Relaxed structures from a DFT study of P on B's site at the B core of the 30° Shockley partial in BAs (F-43m)

They can include metastable forms and reference structures, such as a clean host or a free molecule. Learned potentials proposed many of the starting structures, and made any amorphous part.

The defect in the dipole's cell (As288B287P, charge +1, net moment 1 μB), relaxed in r2SCAN:
576
Lattice="18.0959 -16.6167 0.8433 17.1672 16.6167 -0.6945 0 0 13.5337" pbc="T T T"
As 10.553 7.95 -0.262
B 12.529 8.631 -0.166
B 24.255 8.635 -0.215
B 14.575 3.105 -0.053
As 14.525 5.177 -0.111
As 20.391 5.178 -0.089
B 16.48 5.865 -0.089
B 22.329 5.876 -0.134
As 16.463 7.936 -0.104
As 22.314 7.937 -0.147
B 18.418 8.624 -0.1
As 12.549 10.713 -0.144
As 18.426 10.695 -0.079
B 14.526 11.395 -0.086
B 20.378 11.382 -0.098
As 18.5 2.413 -0.013
B 20.433 3.11 -0.037
As 14.58 13.47 -0.018
As 20.405 13.453 -0.044
B 16.554 14.167 0.004
As 16.655 -0.353 0.093
As 22.473 -0.346 0.11
B 12.797 0.333 0.08
B 18.582 0.341 0.078
B 24.375 0.371 0.09
B 22.633 -2.414 0.244
As 10.905 -0.387 0.152
B 10.939 -2.472 0.256
As 24.705 -5.859 0.389
B 9.05 -5.304 0.398
As 9.053 -3.283 0.395
As 26.679 -3.028 0.443
As 7.089 -5.938 0.495
B 26.679 -5.137 0.484
B 5.178 -2.474 0.605
As 5.231 -0.372 0.739
B 28.704 -2.38 0.77
B 3.349 0.353 0.823
As 34.788 -0.356 0.966
B 32.876 0.357 1.016
As 3.551 2.436 1.004
As 28.847 -0.3 1.142
B 5.555 3.112 1.082
As 5.596 5.191 1.158
B 29.111 3.186 1.288
As 29.138 5.234 1.317
B 7.582 5.855 1.323
B 25.241 5.91 1.444
As 25.236 7.96 1.446
B 9.566 8.659 1.395
As 9.649 2.365 1.5
As 27.177 2.515 1.487
As 11.564 5.17 1.498
As 23.309 5.197 1.547
As 13.517 7.942 1.542
B 11.607 3.091 1.567
B 23.338 3.134 1.601
As 17.465 5.174 1.614
B 13.528 5.864 1.561
B 19.411 5.866 1.603
As 19.393 7.932 1.588
B 15.482 8.628 1.584
B 21.339 8.621 1.557
As 15.497 10.703 1.607
As 21.341 10.683 1.574
B 17.46 11.392 1.623
As 8.096 -0.565 1.745
As 15.569 2.412 1.666
As 21.413 2.42 1.661
B 17.512 3.105 1.666
As 17.505 13.465 1.683
B 19.462 14.162 1.674
As 15.802 -14.17 1.847
B 17.758 -13.471 1.839
As 13.743 -0.362 1.807
As 19.564 -0.351 1.787
As 25.367 -0.3 1.793
B 9.905 0.313 1.81
B 15.671 0.341 1.777
B 21.477 0.348 1.77
As 17.802 -11.4 1.903
B 19.764 -10.711 1.923
B 15.864 -7.945 1.944
As 15.847 -5.878 1.935
B 17.792 -5.187 1.927
As 11.912 -3.145 1.95
As 17.743 -3.117 1.88
B 13.835 -2.433 1.889
B 19.683 -2.423 1.883
B 13.915 -10.698 1.952
As 13.919 -8.636 1.973
As 19.779 -8.637 1.951
B 21.743 -7.951 1.995
As 21.732 -5.873 1.981
B 11.944 -5.212 1.989
B 23.695 -5.176 2.046
As 23.655 -3.098 1.98
B 25.608 -2.362 2.041
As 25.695 -8.662 2.144
B 10.02 -7.982 2.074
As 10.014 -5.932 2.082
B 8.07 -2.571 2.077
As 27.677 -5.858 2.215
B 6.117 -5.255 2.21
As 6.13 -3.203 2.247
B 27.151 0.566 2.17
B 29.664 -5.196 2.376
As 29.708 -3.116 2.446
B 6.351 0.316 2.408
B 31.714 -2.441 2.52
As 2.394 -0.361 2.497
B 0.48 0.351 2.542
As 31.911 -0.355 2.683
B 30.032 0.351 2.755
As 6.558 2.386 2.767
As 30.085 2.454 2.915
B 28.165 5.923 3.029
B 8.579 3.028 3.095
B 26.199 3.288 3.133
As 8.579 5.138 3.06
As 26.203 5.292 3.127
As 10.554 7.951 3.121
B 10.554 5.853 3.154
B 22.333 5.878 3.249
As 22.316 7.939 3.236
B 12.528 8.635 3.218
B 24.261 8.629 3.167
As 12.546 10.72 3.238
As 12.617 2.402 3.309
As 24.316 2.459 3.288
B 14.57 3.102 3.333
B 20.437 3.111 3.346
As 14.522 5.175 3.274
As 20.394 5.179 3.295
B 16.478 5.864 3.295
As 16.463 7.936 3.279
B 18.419 8.625 3.283
As 18.429 10.696 3.304
B 14.523 11.398 3.3
B 20.383 11.385 3.284
As 20.421 13.457 3.335
B 24.347 0.369 3.424
As 18.503 2.414 3.372
As 14.572 13.473 3.365
B 16.546 14.167 3.39
As 18.711 -14.175 3.518
B 20.685 -13.476 3.546
As 16.664 -0.352 3.479
As 22.459 -0.338 3.48
B 12.738 0.332 3.485
B 18.589 0.343 3.464
B 14.853 -13.462 3.564
As 14.883 -11.394 3.622
As 20.737 -11.403 3.615
B 16.833 -10.705 3.605
As 16.842 -8.635 3.631
B 18.796 -7.946 3.638
As 18.78 -5.875 3.628
B 14.866 -5.19 3.627
As 14.822 -3.122 3.583
As 20.686 -3.114 3.599
B 10.925 -2.46 3.643
B 16.755 -2.423 3.56
B 22.632 -2.408 3.625
As 10.807 -0.394 3.557
B 22.712 -10.723 3.68
As 11.003 -8.65 3.74
As 22.733 -8.639 3.703
B 12.943 -7.95 3.677
As 12.929 -5.889 3.67
B 20.735 -5.186 3.652
B 24.707 -7.952 3.802
As 24.711 -5.856 3.77
B 9.026 -5.239 3.788
As 9.014 -3.172 3.788
As 26.699 -3.033 3.809
As 7.087 -5.932 3.879
B 26.687 -5.138 3.859
B 5.208 -2.479 3.985
B 27.228 0.564 3.999
B 28.738 -2.393 4.13
As 5.348 -0.392 4.096
B 3.424 0.343 4.176
As 34.765 -0.355 4.367
As 28.994 -0.319 4.394
B 32.847 0.354 4.41
As 3.566 2.43 4.378
B 5.562 3.106 4.454
As 5.602 5.188 4.536
B 29.136 3.197 4.631
As 27.214 2.519 4.703
As 29.147 5.242 4.686
B 7.584 5.854 4.704
B 25.241 5.925 4.845
As 25.235 7.968 4.847
B 9.566 8.662 4.779
As 9.622 2.355 4.891
As 11.557 5.165 4.884
As 23.311 5.201 4.934
B 13.525 5.861 4.944
As 13.516 7.94 4.924
B 21.338 8.62 4.94
As 25.521 -0.279 5.031
As 15.573 2.412 5.048
As 21.42 2.423 5.046
B 11.594 3.083 4.953
B 17.515 3.106 5.049
B 23.343 3.136 4.979
As 17.466 5.175 4.997
B 19.412 5.866 4.985
As 19.392 7.932 4.971
B 15.483 8.626 4.966
As 15.499 10.7 4.987
As 21.337 10.681 4.96
B 17.463 11.391 5.005
B 15.678 0.342 5.149
As 17.51 13.464 5.06
B 19.469 14.161 5.051
As 15.796 -14.171 5.232
B 17.755 -13.47 5.226
As 13.758 -0.361 5.173
As 19.576 -0.349 5.176
B 9.797 0.3 5.248
B 21.498 0.351 5.152
As 17.8 -11.399 5.287
B 13.92 -10.692 5.33
B 19.763 -10.708 5.307
As 19.78 -8.633 5.334
B 15.867 -7.942 5.328
As 15.849 -5.876 5.32
B 17.794 -5.184 5.311
As 11.915 -3.145 5.327
As 17.745 -3.114 5.265
B 13.838 -2.433 5.267
B 19.688 -2.42 5.267
As 13.922 -8.632 5.355
B 10.021 -7.98 5.446
B 21.746 -7.945 5.379
As 10.016 -5.933 5.446
As 21.739 -5.866 5.363
B 11.946 -5.211 5.367
B 23.706 -5.165 5.425
As 23.676 -3.081 5.355
B 25.643 -2.344 5.396
As 25.696 -8.661 5.527
B 8.044 -2.564 5.545
As 27.676 -5.853 5.599
B 6.112 -5.26 5.599
As 6.117 -3.211 5.648
B 29.661 -5.192 5.763
As 29.703 -3.108 5.834
B 6.236 0.335 5.85
B 31.702 -2.436 5.908
As 8.036 -0.56 5.91
As 2.427 -0.361 5.854
B 0.514 0.352 5.901
As 31.839 -0.344 6.083
B 29.903 0.388 6.147
As 6.532 2.398 6.162
As 30.051 2.469 6.292
As 8.574 5.141 6.446
B 28.174 5.915 6.406
B 8.568 3.034 6.483
B 26.254 3.146 6.476
As 26.235 5.219 6.492
B 10.552 5.854 6.539
As 10.553 7.952 6.505
B 22.331 5.877 6.631
As 22.314 7.938 6.62
B 12.53 8.633 6.599
B 24.254 8.639 6.552
As 12.55 10.715 6.616
B 24.49 0.391 6.743
As 12.626 2.403 6.688
As 24.34 2.45 6.655
B 14.574 3.106 6.715
B 20.438 3.112 6.728
As 14.525 5.177 6.657
As 20.393 5.179 6.678
B 16.48 5.866 6.679
As 16.463 7.937 6.664
B 18.418 8.625 6.668
As 18.426 10.696 6.689
B 14.527 11.395 6.678
B 20.377 11.382 6.669
As 14.583 13.47 6.739
As 20.405 13.453 6.723
As 22.543 -0.335 6.831
B 12.795 0.333 6.848
B 18.587 0.342 6.846
As 18.503 2.414 6.755
B 16.557 14.167 6.767
As 18.723 -14.174 6.895
B 14.84 -13.465 6.946
B 20.694 -13.477 6.923
B 16.754 -2.423 6.943
As 10.904 -0.386 6.921
As 16.657 -0.352 6.863
As 14.879 -11.394 7.004
As 20.741 -11.403 6.995
B 16.832 -10.705 6.988
As 16.843 -8.634 7.014
B 18.798 -7.944 7.021
As 18.785 -5.872 7.01
B 14.864 -5.189 7.011
B 20.742 -5.18 7.034
As 14.819 -3.12 6.967
As 20.698 -3.107 6.979
B 10.938 -2.472 7.023
B 22.653 -2.404 7.001
B 22.716 -10.724 7.061
As 10.998 -8.647 7.122
As 22.735 -8.639 7.085
B 12.942 -7.951 7.059
As 12.925 -5.888 7.053
B 24.708 -7.95 7.184
As 24.711 -5.851 7.153
B 9.05 -5.303 7.166
B 26.685 -5.13 7.244
As 9.052 -3.283 7.163
As 26.691 -3.018 7.194
As 7.089 -5.936 7.263
B 5.178 -2.474 7.372
B 28.717 -2.386 7.525
As 5.231 -0.372 7.506
B 3.349 0.353 7.589
As 34.8 -0.355 7.721
As 28.923 -0.307 7.849
B 32.894 0.358 7.753
As 3.551 2.436 7.77
B 5.555 3.113 7.848
As 5.597 5.192 7.924
B 29.133 3.193 8.035
As 29.148 5.243 8.075
B 7.582 5.857 8.089
As 27.192 2.568 8.19
B 25.245 5.917 8.199
As 25.237 7.964 8.213
B 9.566 8.664 8.163
As 9.648 2.365 8.268
B 11.606 3.092 8.334
As 11.563 5.171 8.265
As 23.316 5.196 8.31
B 13.528 5.866 8.328
As 13.517 7.943 8.308
B 21.34 8.621 8.324
As 21.341 10.683 8.342
As 15.571 2.412 8.433
As 21.429 2.423 8.421
B 17.515 3.105 8.432
B 23.356 3.13 8.355
As 17.466 5.175 8.381
B 19.413 5.866 8.369
As 19.393 7.933 8.355
B 15.482 8.629 8.351
As 15.496 10.704 8.373
B 17.459 11.393 8.391
As 17.504 13.467 8.45
B 19.461 14.162 8.441
As 8.095 -0.565 8.514
As 19.596 -0.348 8.54
As 25.39 -0.297 8.508
B 15.673 0.342 8.543
B 21.529 0.353 8.512
As 15.809 -14.169 8.604
B 17.762 -13.469 8.603
As 17.749 -3.113 8.645
B 19.694 -2.42 8.646
As 13.744 -0.361 8.574
B 9.903 0.313 8.578
As 17.805 -11.398 8.668
B 13.922 -10.693 8.715
B 19.766 -10.709 8.689
As 13.922 -8.632 8.738
As 19.781 -8.634 8.717
B 15.868 -7.942 8.71
As 15.85 -5.875 8.701
As 21.738 -5.868 8.746
B 17.796 -5.183 8.692
As 11.912 -3.144 8.717
As 23.667 -3.088 8.744
B 13.836 -2.433 8.655
B 27.223 0.588 8.66
B 10.022 -7.98 8.84
B 21.746 -7.947 8.762
As 10.015 -5.931 8.85
B 11.944 -5.211 8.756
B 23.703 -5.169 8.811
B 8.069 -2.571 8.845
B 25.628 -2.355 8.797
As 25.695 -8.659 8.911
As 27.677 -5.848 8.983
B 6.117 -5.255 8.979
As 6.13 -3.203 9.015
B 29.669 -5.203 9.139
As 29.721 -3.127 9.202
B 6.349 0.317 9.176
B 31.725 -2.444 9.282
As 2.393 -0.36 9.264
B 0.477 0.352 9.308
As 31.959 -0.357 9.424
B 30.092 0.36 9.475
As 6.557 2.386 9.534
As 30.1 2.46 9.669
As 8.579 5.139 9.827
B 28.173 5.923 9.791
B 8.578 3.029 9.862
B 26.201 3.287 9.87
As 26.207 5.299 9.884
B 10.554 5.854 9.921
As 10.553 7.953 9.889
B 24.263 8.626 9.936
As 14.522 5.175 10.04
B 22.338 5.874 10.014
As 16.463 7.937 10.046
As 22.318 7.936 10.003
B 12.528 8.635 9.985
As 12.546 10.719 10.006
As 12.617 2.402 10.075
As 18.509 2.414 10.135
As 24.32 2.459 10.058
B 14.57 3.103 10.1
B 20.444 3.109 10.109
As 20.397 5.177 10.06
B 16.479 5.865 10.062
B 18.419 8.625 10.05
As 18.429 10.697 10.071
B 14.522 11.398 10.068
B 20.383 11.385 10.051
As 14.572 13.474 10.136
As 20.419 13.458 10.103
As 16.675 -0.352 10.239
As 22.479 -0.335 10.244
B 18.606 0.343 10.221
B 24.38 0.371 10.198
B 16.546 14.168 10.159
As 18.71 -14.174 10.284
B 14.865 -13.459 10.325
B 20.685 -13.475 10.313
As 14.825 -3.121 10.349
B 16.759 -2.423 10.324
As 10.808 -0.394 10.324
B 12.738 0.332 10.251
As 14.889 -11.391 10.385
As 20.737 -11.402 10.382
B 16.838 -10.703 10.371
B 22.713 -10.721 10.447
As 16.845 -8.633 10.397
B 12.946 -7.95 10.443
B 18.798 -7.945 10.404
As 12.93 -5.888 10.436
As 18.783 -5.873 10.394
B 14.868 -5.19 10.393
B 20.738 -5.184 10.418
As 20.691 -3.112 10.364
B 10.925 -2.46 10.41
B 22.641 -2.407 10.391
As 11.005 -8.648 10.506
As 22.734 -8.637 10.47
As 24.711 -5.849 10.539
B 24.709 -7.948 10.568
As 7.088 -5.934 10.647
B 9.026 -5.24 10.555
B 26.69 -5.124 10.632
As 9.014 -3.173 10.555
As 26.696 -3.004 10.588
P 27.261 0.501 10.63
B 5.207 -2.478 10.753
B 28.764 -2.433 10.899
As 5.346 -0.391 10.865
B 3.42 0.343 10.945
As 34.764 -0.354 11.139
As 3.564 2.43 11.146
As 29.208 -0.392 11.157
B 32.844 0.356 11.184
B 5.561 3.106 11.221
As 5.601 5.188 11.303
B 29.168 3.202 11.4
As 27.222 2.631 11.489
As 29.156 5.252 11.455
B 7.584 5.854 11.471
B 9.565 8.662 11.546
As 11.557 5.165 11.65
B 25.244 5.91 11.615
As 25.237 7.96 11.616
As 9.622 2.355 11.657
B 11.594 3.082 11.719
As 23.311 5.194 11.703
B 13.525 5.861 11.711
As 13.516 7.94 11.692
As 19.393 7.931 11.737
B 15.482 8.626 11.733
B 21.338 8.619 11.706
As 21.338 10.68 11.726
As 15.574 2.412 11.813
As 21.417 2.421 11.814
B 17.516 3.105 11.813
B 23.341 3.129 11.754
As 17.467 5.174 11.762
B 19.413 5.864 11.751
As 15.498 10.701 11.756
B 17.462 11.391 11.772
As 17.508 13.465 11.83
B 19.467 14.162 11.819
As 13.761 -0.361 11.937
As 19.577 -0.35 11.939
B 15.683 0.341 11.912
B 21.5 0.35 11.922
As 15.795 -14.17 12.001
B 17.754 -13.471 11.994
As 17.745 -3.115 12.03
B 13.839 -2.433 12.033
B 19.688 -2.422 12.033
As 25.342 -0.326 11.969
B 9.797 0.3 12.014
As 17.8 -11.4 12.054
B 13.929 -10.691 12.097
B 19.762 -10.71 12.074
As 13.924 -8.63 12.122
As 19.778 -8.636 12.101
B 21.742 -7.95 12.146
B 15.869 -7.942 12.094
As 15.849 -5.876 12.086
As 21.733 -5.873 12.131
B 11.946 -5.213 12.134
B 17.794 -5.185 12.077
As 11.916 -3.145 12.093
As 23.659 -3.098 12.13
B 10.022 -7.984 12.213
As 10.016 -5.935 12.213
B 23.695 -5.179 12.197
B 25.622 -2.367 12.197
As 25.695 -8.661 12.294
B 8.043 -2.564 12.312
As 27.673 -5.852 12.371
B 6.112 -5.261 12.366
As 6.117 -3.212 12.415
B 29.661 -5.201 12.536
As 29.705 -3.123 12.624
As 2.422 -0.361 12.625
B 6.236 0.335 12.616
B 31.7 -2.438 12.684
As 8.036 -0.56 12.677
B 0.506 0.352 12.676
As 31.839 -0.343 12.876
As 6.532 2.397 12.928
B 29.893 0.398 12.981
As 30.047 2.474 13.082
B 8.568 3.034 13.249
As 8.574 5.14 13.213
B 28.172 5.906 13.179
B 26.234 3.103 13.302
As 26.233 5.201 13.271
B 10.552 5.852 13.305
As 24.308 2.431 13.445
As 12.627 2.403 13.454
As 18.719 -14.175 13.665
B 14.839 -13.466 13.719
B 20.692 -13.478 13.691
As 14.818 -3.122 13.733
As 20.685 -3.116 13.749
B 16.752 -2.425 13.709
As 14.878 -11.395 13.775
As 20.739 -11.405 13.763
B 16.831 -10.707 13.757
B 22.714 -10.727 13.828
As 16.841 -8.636 13.782
B 12.94 -7.955 13.827
B 18.796 -7.948 13.788
As 12.923 -5.891 13.82
As 18.78 -5.876 13.778
B 14.862 -5.191 13.777
B 20.734 -5.187 13.803
As 10.996 -8.652 13.891
As 22.733 -8.642 13.853
B 24.706 -7.955 13.952
